DFT results

Within r²SCAN+rVV10, a neutral Ga vacancy defect (Vac_{Ga}) (site 4 of 4) in Ga4In3PAs6 (P1, triclinic) (28-atom simulation cell) (remark: doubtful) is found to have a total spin moment per cell of 0.475 μB and a max. atomic spin moment m_s of 0.074 μB. Ag substituting for Zn in Mg5ZnO6 (P4/mmm) (1 in 4) was studied in DFT-PBEsol (remark: doubtful), where its total spin moment per cell equals 0.374 μB and its max. atomic spin moment m_s equals 0.145 μB. Within DFT-r2SCAN, a Sn substitutional on As (Sn_{As}) in In3AsS3 (P1, triclinic) (substitution level 1/4) (remark: doubtful: the moment doesn't fit the electron count, so bands are partly filled on this k-mesh) is found to have a total spin moment per cell of 0.667 μB and a max. atomic spin moment m_s of 0.112 μB. A neutral Se vacancy defect (Vac_{Se}) in chromium selenide bromide (CrSeBr) (P3m1, trigonal) (27-atom simulation cell) was studied in DFT-r2SCAN, where its total spin moment per cell equals 29 μB and its max. atomic spin moment m_s equals 3.581 μB. Within DFT-r2SCAN, a C substitutional on N (C_{N}) (site 5 of 6) in GaIn4ScN6 (Cm, monoclinic) (substitution level 1/18) is found to have a total spin moment per cell of 1 μB and a max. atomic spin moment m_s of 0.545 μB. A Cl substitutional on S (Cl_{S}) (site 2 of 3) in VMo3S6Se2 (P-6m2, hexagonal) (substitution level 1/18) was studied in HSE12, where its total spin moment per cell equals 2.128 μB and its max. atomic spin moment m_s equals 1.419 μB. Sb substituting for S (next to 3 In and 1 Mg) in MgMnIn4S8 (R3m) (1 in 16) was studied in DFT-r2SCAN (remark: not the ground state; doubtful), where its total spin moment per cell equals 9.082 μB. Fe substituting for Co in C15 TiCo2 (Fd-3m) (1 in 16) was studied in optB88-vdW (remark: doubtful), where its total spin moment per cell equals 0.631 μB. A Fe substitutional on Mn (Fe_{Mn}) in MnBi2PdO6 (R3, rhombohedral) (substitution level 1/4) was studied in MS-B86bl (remark: not the ground state; doubtful: the moment doesn't fit the electron count, so bands are partly filled on this k-mesh), where its total spin moment per cell equals 13.67 μB and its max. atomic spin moment m_s equals 3.663 μB. Within DFT-r2SCAN, a Ru substitutional on Ag (Ru_{Ag}) in silver aluminium sulfide (AgAlS2) (P3m1, trigonal) (substitution level 1/9) is found to have a total spin moment per cell of 3 μB and a max. atomic spin moment m_s of 1.996 μB. Within DFT-r2SCAN, a Bi substitutional on Te (Bi_{Te}) (next to 2 Ba, 1 Ca and 3 Sr) in CaSr2BaTe4 (P2/m, monoclinic) (substitution level 1/16) is found to have a total spin moment per cell of 1 μB and a max. atomic spin moment m_s of 0.506 μB. Within r²SCAN+D3(BJ)-ATM, a neutral Sb vacancy defect (Vac_{Sb}) (site 1 of 2) in Al5AsSb4 (Imm2, orthorhombic) (50-atom simulation cell) is found to have a total spin moment per cell of 1 μB and a max. atomic spin moment m_s of 0.164 μB.